Calculated properties

| formula | space group | system | experimental value | functional | remark | result |
|---|---|---|---|---|---|---|
| NbWSe2Te2 | P3m1 | I substituting for Te (next to 3 Nb), 1 in 8 | - | PBE+D3(BJ) | - | substitution energy -0.73 eV |
| rhombohedral Sn3Ge3Si4 | R3m, No. 160 | phosphorus-for-silicon substitution (P_Si) (site 1 of 4), doped with 8.33% phosphorus | - | r2SCAN | doubtful | density of states within about 0.4 eV of the Fermi level 0.150 states/eV per atom |
| monoclinic NaVO2 | C2/m, No. 12 | neutral vacant sodium site (Va_Na), 36-atom supercell under +1.5% (001) biaxial strain ({0001} of the parent hexagonal lattice), pure-element chemical potentials | - | PBEsol | not the ground state | formation energy 0.45 eV |
| hexagonal LiMg7 | P-6m2, No. 187 | biaxially strained by +0.5% in the (0001) plane | - | PBEsol | - | density of states within about 0.4 eV of the Fermi level 0.386 states/eV per atom |
| trigonal TiSn2Se6 | P-3m1, No. 164 | - | - | r2SCAN+rVV10 | doubtful: it includes the strain energy of another functional's geometry | formation energy -0.71 eV/atom |
| monoclinic Ti4GeSi7 | C2, No. 5 | hafnium-for-titanium substitution (Hf_Ti) (next to 10 Si), doped with 25% hafnium | - | MS2 | - | density of states within about 0.4 eV of the Fermi level 0.339 states/eV per atom |
| CaZn2Sb2 | - | slab model of the (10-11) surface, ~14 Å thick, outermost Zn replaced by Sn | - | PBE | - | mean distance to the nearest neighbour 2.838 Å; height between the outermost atoms 13.64 Å; distance from a replaced site to the nearest atom of the rest of the film 2.985 Å |
| tetragonal WNbSi4 | I41/amd, No. 141 | - | - | PBEsol | - | density of states within about 0.4 eV of the Fermi level 0.270 states/eV per atom |
| rhombohedral GaAlO3 | R-3, No. 148 | (0001) face, thickness t = 4.5 Å | - | HSE06@PBE | - | ionization potential 7.20 eV |
| orthorhombic MgMnF4 | Cmmm, No. 65 | neutral magnesium-on-manganese antisite defect (Mg_Mn), 24-site supercell | - | PBE | - | net spin moment of the cell 15 μB; largest spin moment on one atom 4.585 μB |
| trigonal HfWC | P3m1, No. 156 | - | - | r2SCAN | - | density of states within about 0.4 eV of the Fermi level 0.311 states/eV per atom |
| monoclinic NiAg2Cu2Al5 | Cm, No. 8 | - | - | MACE-MPA-0 (machine-learned potential) | - | shear modulus (Hill average) 45.24 GPa; Young's modulus (Hill average) 118.4 GPa |
| monoclinic HfTi2 | C2/m, No. 12 | (1 0 0) face, thickness t = 21.2 Å | - | r2SCAN | - | density of states within about 0.2 eV of the Fermi level 1.058 states/eV per atom |
| hexagonal TaNbP2 | P-6m2, No. 187 | - | - | PBE | without LO-TO splitting | highest zone-center phonon 393 cm-1 |
| orthorhombic Cd3SeS2 | Imm2, No. 44 | - | - | r2SCAN | - | lattice constant a 4.215 Å; lattice constant b 12.65 Å; lattice constant c 5.958 Å |
| trigonal GeSiCSn | P3m1, No. 156 | (11-20) face, thickness t = 5.6 Å | - | PBE | - | work function 4.88 eV |
| B2 YRh | Pm-3m, No. 221 | (1 1 0) face, thickness t = 12.0 Å | - | PBE | - | density of states within about 0.2 eV of the Fermi level 0.653 states/eV per atom |
| monoclinic AsNbS4 | Cm, No. 8 | two-dimensional (2D) nanosheet, 2L | - | PBE+D3(BJ) | - | cleavage energy 0.45 J/m2 |
| Ag | - | neutral carbon interstitial (C_i), 27-atom cell, μi = μi(pure element) | - | PBE | doubtful | formation energy 3.91 eV |
| WMoN2 | P3m1 | (11-20) surface, 8.7 Å film | - | r2SCAN | - | work function 4.12 eV |
| monoclinic MoSSe | Cm, No. 8 | two-dimensional (2D) nanosheet, number of layers: 1 | - | r2SCAN+D3(BJ) | - | mean distance to the nearest neighbour 2.441 Å; height between the outermost atoms 3.352 Å; lattice constant a 3.237 Å; lattice constant b 5.601 Å |
| monoclinic Al5InN6 | P2/m, No. 10 | neutral vacant aluminum site (Va_Al) (site 3 of 3), 24-atom cell, μi = μi(pure element) | - | PBEsol | - | formation energy 7.78 eV |
| Na3OCl | Pm-3m | - | - | PBE0 | - | theoretical widest gap near the Fermi level 4.394 eV; theoretical gap between filled and empty levels 4.394 eV |
| monoclinic SiC | Cm, No. 8 | aluminum-for-silicon substitution (Al_Si) (site 5 of 5), substitution level 1/15 | - | PBE | - | density of states within about 0.4 eV of the Fermi level 0.074 states/eV per atom |
| GaAl5N6 | P31m | - | - | HSE06@PBE | - | theoretical smallest direct gap 4.947 eV |
| cubic Sn4Ge3C | P-43m, No. 215 | - | - | PBE | - | formation energy 0.35 eV/atom |
| B27 TiSi | - | (1 0 0) face, thickness t = 16.3 Å | - | PBE | - | work function 2.94 eV |
| orthorhombic Nb3MoCo2 | Fmm2, No. 42 | - | - | PET-OMat-S (machine-learned potential) | - | bulk modulus 205 GPa |
| wurtzite InSb | - | (11-20) face, thickness t = 7.0 Å | InSb (zincblende, F-43m): electron affinity 4.6 eV (300 K) | PBEsol | - | electron affinity 4.23 eV |
| tetragonal Na2Al2SiGe | P4mm, No. 99 | neutral vacant sodium site (Va_Na) (next to 4 Al, 1 Ge, 4 Na and 4 Si), 24-atom cell, μi = μi(pure element) | - | PET-OMAD-S (machine-learned potential) | - | formation energy 0.95 eV |
| RuIr | P-6m2 | neutral Ir vacancy, 36-atom cell | - | LDA | - | density of states within about 0.4 eV of the Fermi level 0.932 states/eV per atom |
| HfSnO4 | P-3m1 | N substituting for O (next to 3 Sn), 1 in 16 | - | PBE+D3(BJ) | - | substitution energy 4.58 eV |